Si-I, substitutional C impurity (C<sub>Si</sub>), neutral; HSE06 (partly with r2SCAN force constants) + T-matrix (remark: not checked against measurements); resonant phonon-scattering frequency: 7.1 THz
a-HfO<sub>2</sub>/a-InGa<sub>3</sub>Zn<sub>2</sub>O<sub>8</sub> stack, O atom (bonded to 1 H at 0.97 Å, 1 Ga at 1.84 Å and 1 In at 2.19 Å; bonded to the added H; 2.3 Å into the amorphous InGa3Zn2O8 from the interface) at C on O's site with added H (charge +4; spin moment 1 μB; 1.0 Å into the amorphous InGa3Zn2O8 from the interface) in a stack; r2SCAN ΔSCF on HSE06 geometries (remark: atoms' shifts narrowly missed their lab check; one small model of the interface; the mean of any spin-split line; includes a wider rearrangement of the stack; atoms move off their sites; a lower structure may be missing); core-level O 1s binding-energy shift (relative to the same atom without the defect): 2.25 eV
Mg atom dissolved interstitially in amorphous Ta<sub>50</sub>Si<sub>20</sub>N<sub>30</sub>, relaxed from the largest voids, mean over sites; r²SCAN (remark: a learned potential made the glass); Bader charge of Mg (at the easiest hop's saddle): 1.60 e; Bader volume of Mg (at the easiest hop's saddle): 5.2 Å³; magnetic moment of Mg (at the easiest hop's saddle): 0.0 μB; distance from Mg to its nearest atom (at the easiest hop's saddle): 2.05 Å
amorphous phase of InGaZnO<sub>4</sub> (270 K/ps quench), O atom (neighbours Ga at 1.86 Å (which has 5 O), Ga at 1.86 Å (3 O), Ga at 2.16 Å (5 O); 3.13 Å from the defect) at an O vacancy (charge 0; the missing O was bonded to 1 In and 2 Ga; nearest metals Ga at 1.4 Å, Ga at 1.5 Å, In at 2.3 Å, In at 3.3 Å and In at 3.7 Å); LAK ΔSCF on r2SCAN geometries (remark: not checked against measurements; a learned potential made the glass; includes a lasting rearrangement of the glass); core-level O 1s binding-energy shift (relative to its element's mean in the defect-free film): 0.19 eV
gaseous Al(Me-amd)⁻, doublet, anion of: (N,N'-dimethylacetamidinato)aluminium; ωB97X-D3(BJ) (remark: the ion is at best metastable); Al-N distance (center to ligand): 1.918 Å; N-Al-N angle: 70 degrees
amorphous SiO2 with 4.1 OH per nm², WF6 adsorbed on a full inhibitor layer of (dimethylamino)trimethylsilane (bound by SiMe3(NMe2) + H* → SiC3H9* + C2H7N; 2.8 per nm²), 1.45 nm² cell, gas at 10 Pa; transition-state theory on ωB97M-V//r2SCAN+rVV10 (remark: not checked against measurements; one patch of a glass that a learned potential made; the slab has a lower form; with estimated vibrations); log10 of the equilibrium fractional coverage by the intact molecule, ignoring reactions (400 °C): -10.0
VSi2 (P6222), (10-11) surface, outer planes as cut: VSi/Si/Si2/Si at depths of 0.0/0.5/1.1/1.7 Å; r2SCAN+rVV10//rev-vdW-DF2 (remark: not checked against measurements); surface energy (at mid-range chemical potentials): 2.60 J/m²
the gas-phase reaction WO2Cl2 → WOCl2 + O; a collision-limit estimate on CCSD(T)//PBE0-D3(BJ) with Lindemann falloff (remark: not checked against measurements; a ground state's spin is unsure); log10 of an upper bound on the rate constant in s⁻¹ (300 °C, in 100 Pa of N2): -44.2
Ag (Fm-3m), isolated 0.47 nm thick (111) slab, 2 atomic layers; RPBE on rescaled r2SCAN geometries (remark: this method missed its lab check on elements' work functions); work function: 4.40 eV
the gas-phase dissociation Al(CF3)⁺ → Al⁺ + CF3; ωB97M-V//ωB97X-D3(BJ) (remark: not checked against measurements); dissociation energy at 0 K: 0.25 eV
2H-WS<sub>2</sub> (P63/mmc) with 12.5% of the W atoms replaced by Nb (2.3×10²¹ cm⁻³), bulk layered crystal, periodic array of neutral dopants, at the undoped r2SCAN+rVV10 lattice, no spin-orbit coupling; LAK on r2SCAN+rVV10 geometries (remark: the same calculation in HSE06 missed its lab check); calculated change in the band gap (undoped host with as many holes in jellium): 0.006 eV; optical effective mass (undoped host with as many holes in jellium): 0.857 m_e; unscreened plasma energy (undoped host with as many holes in jellium): 1.92 eV
a-In–Ga–Zn–O with cation ratio In:Ga:Zn = 1:3:2, Ga atom (bonded to 5 O at 1.83 to 2.18 Å), defect-free, quenched sample 3; r²SCAN (remark: such values missed their lab check; a learned potential made the glass); quadrupole coupling C_Q of ⁷¹Ga: 24.3 MHz; field-gradient asymmetry η: 0.48
bare Cu(111), reaction HfCl4 → HfCl3* + Cl* at a full inhibitor layer of acetylacetone (enol) (bound by Hacac → C5H7O2* + ½ H2; 2.7 per nm²), 1.48 nm² cell, gas at 10 Pa; transition-state theory on rev-vdW-DF2//r2SCAN+rVV10 (remark: not checked against measurements; the inhibitors move aside, over an unknown barrier; with estimated vibrations); log10 of the net rate per site in s⁻¹, ignoring competing reactions (150 °C): 4.2; log10 of the net rate per site in s⁻¹, ignoring competing reactions (250 °C): 4.1; log10 of the net rate per site in s⁻¹, ignoring competing reactions (350 °C): 4.0
hydrogen-passivated (2×1) reconstruction of the germanium (001) surface, outside the reaction site, reaction H2S(g) → SH* + H* (dissociative adsorption) at the two atoms of one dimer (bare Ge and bare Ge), 2.56 nm² cell; HSE06-D3(BJ)//r2SCAN+rVV10 (remark: r2SCAN+rVV10 missed its lab check on barriers); activation barrier (from the adsorbed state): 0.27 eV; transition-state energy (relative to the separated reactants): -0.45 eV; reverse barrier: 1.45 eV
Cu2TiAl (Fm-3m); RPBE (remark: not checked against measurements); product ρλ of resistivity and mean free path (constant mean free path): 11.8 ×10⁻¹⁶ Ω m²
Mg-Ti codoped zincblende GaN with 12.5% and 12.5% of the cations replaced, respectively, stress-free, one quasi-random Ga36Mg6Ti6N48 cell; PBEsol (remark: not checked against measurements); energy relative to the wurtzite phase: 0.7 meV per formula unit
wurtzite AlN, Al-site Re (Re<sub>Al</sub>), in its lowest form at each charge; r²SCAN (remark: not checked against measurements); lowest principal value of the elastic dipole (positive if it expands the crystal) (charge +1, Fermi level at the valence band top): 4.4 eV; middle principal value of the elastic dipole (positive if it expands the crystal) (charge +1, Fermi level at the valence band top): 6.2 eV; highest principal value of the elastic dipole (positive if it expands the crystal) (charge +1, Fermi level at the valence band top): 6.7 eV
Si-Si bond cleavage in SiH(SiH<sub>3</sub>)(OH)-SiH<sub>3</sub> (a cluster model of silicon) by HF in aqueous solution, 3 further explicit waters, etchant at 1 mol/L, associative path; PBE0-D3(BJ)/SMD//B3LYP-D4 (remark: this method missed its lab check; in ωB97M-V/SMD it lies below a neighboring minimum, so is no barrier from that side); Gibbs energy of the first transition state relative to the separated reactants (Si-F forms and 2 H transfers, 25 °C): 59.7 kJ/mol
free-standing 2H-WS<sub>2</sub> monolayer with Pb at the W site; HSE06 (remark: the same atoms are lower as another defect; the spin is unsure; such sites, shapes and spins missed their lab check); net spin moment (charge +1): 3 μB; net spin moment (charge 0): 2 μB
reaction MoH2Cp2* → MoH2(Cp)* + (Cp)* on Mo(110) precovered with 4.6 H per nm², 1.75 nm² cell; optB88-vdW//rev-vdW-DF2 (remark: the same calculation in rev-vdW-DF2 missed its lab check on clean surfaces' barriers; the clean surface was searched harder than the layer; the clean surface's value is doubtful); energy of the transition state less that on the clean surface, both relative to the gas: 0.08 eV
CH<sub>3</sub>CH(CH<sub>3</sub>)NCCHNC(C)CH<sub>3</sub>* on Al/Co-terminated CoAl(110); rev-vdW-DF2 (remark: this method missed its lab check); formation energy (against CH4(g), NH3(g) and H2(g)): 7.09 eV
γ-MoNi<sub>3</sub>, with the a axis shorter than b; r2SCAN + spin-orbit coupling + Boltzmann transport (remark: the same calculation in r2SCAN missed its lab check); phonon-limited resistivity at 295 K (along a): 48.7 μΩ cm; phonon-limited resistivity at 295 K (along b): 10.2 μΩ cm; phonon-limited resistivity at 295 K (along c): 62.7 μΩ cm; phonon-limited resistivity at 295 K (averaged over directions): 22.3 μΩ cm
W in place of one Ti atom 0.2 Å below the TiN(100) surface; RPBE on rescaled rev-vdW-DF2 geometries (remark: the same calculation in rev-vdW-DF2 missed its lab check on pure metals); substitution energy (W taken from solid W, Ti returned to solid Ti): 3.23 eV; segregation energy (from the like site 4.2 Å deep, negative if this site is favored): -0.26 eV
Al substituting for Co at the coincidence interface of Si-terminated CoSi2(111) with β-Si3N4(0001), substituting on the most compressed Co site, one solute atom per 0.49 nm², matched at 4:1 surface cells, rotated by 0°, Si3N4 strained by -1.2% and -1.2%; r²SCAN (remark: not checked against measurements; an idealized interface, with no sites tried inside the Si3N4); segregation energy from a substitutional site in bulk CoSi2 (negative if bound): 0.13 eV
one Bi atom on free-standing monolayer 1H-WS2 with one S vacancy in the upper face; r2SCAN+rVV10 (remark: not checked against measurements); barrier to pass through the sheet from where it lands (from above): 9.47 eV; barrier to pass through the sheet from where it lands (from below): 7.12 eV
the gas-phase dissociative electron attachment e⁻ + TiCpCl → TiCp + Cl⁻; CCSD(T)//ωB97X-D3(BJ) (remark: not checked against measurements; a ground state's spin is unsure); thermochemical threshold energy at 0 K: 1.99 eV
ZB GaAs, As–vacancy defect pair (As<sub>Ga</sub>–V<sub>Ga</sub>), in its lowest form at each charge; r²SCAN; relaxation volume (charge -2, Fermi level at the valence band top): -9.0 Å³; relaxation volume (charge -2, Fermi level at the conduction band bottom): -44.5 Å³; slope of the formation energy with tensile biaxial strain in the (001) plane (charge -2, Fermi level at the valence band top): 47 meV/%; slope of the formation energy with tensile strain under uniaxial stress along [110] (charge -2, Fermi level at the valence band top, minimum over orientations): 16 meV/%; slope of the formation energy with tensile strain under uniaxial stress along [110] (charge -2, Fermi level at the valence band top, maximum over orientations): 29 meV/%
a 3-atom Rh cluster on a free monolayer of MoS2, with one top S in 16 missing, lowest flat-lying form; r2SCAN+rVV10; shortest Rh-Rh distance within the cluster: 2.41 Å; shortest distance to a surface S atom: 2.30 Å; net Bader charge on the cluster: 0.18 e; net Hirshfeld spin moment on the cluster: 0.9 μB; adhesion energy against the free cluster frozen in this shape (positive if bound): 7.21 eV
monoclinic HfO<sub>2</sub>, Hf-site Al (Al<sub>Hf</sub>), charge 0, spin 1/2, about C1 symmetry, nucleus: O with 3 Hf at 2.03 to 2.16 Å, 2.94 Å from the atom with the most spin; PBEsol on HSE06 geometries (remark: a lower, rearranged state exists); isotropic ¹⁷O hyperfine coupling a: -2.51 MHz; axial ¹⁷O hyperfine coupling b (A∥ = a + 2b): -6.33 MHz; quadrupole coupling eQVzz/h of ¹⁷O: -0.91 MHz; net spin on the atom (in its Voronoi cell): 0.039 electrons
beta-LiPb (Pm-3m), r2SCAN structure; LAK (remark: the lattice has imaginary phonons at 295 K in one or more functionals); ballistic conductance per area (across the (001) plane): 0.785 ×10¹⁵ S/m²; ballistic conductance per area (across the (110) plane): 0.904 ×10¹⁵ S/m²; ballistic conductance per area (across the (111) plane): 0.991 ×10¹⁵ S/m²
AlHF<sub>2</sub>* → AlHF* + F* on Al/Ir-terminated IrAl(110); r2SCAN+rVV10//rev-vdW-DF2 (remark: this method puts whole depositions too far uphill; a bond is so stretched that an adsorbate may be little more than its pieces); reaction energy (each species adsorbed separately): 1.13 eV
O<sub>2</sub> interstitial in amorphous In-Ga oxide with a cation ratio of In:Ga = 1:5, at a site beside a void where it rests at charge 0 as a triplet O2 molecule, with O bonded to no metal, and O bonded to no metal; DD-PBE0 (remark: a learned potential made the glass; not checked against measurements, and a related check on crystals missed; one site in one model; includes a lasting rearrangement of the glass); effective correlation energy U: 0.39 eV